HgYNS (R3̄m) / rVV10 / lowest optical phonon at the zone centre (negative if imaginary) 10.87 cm⁻¹